Task: estimate the r2SCAN result for MoSBr (space group F$\bar{4}$3m) (600 K).
Answer: frequency below which heat is carried (50%) 52 cm-1 and frequency below which heat is carried (90%) 88 cm-1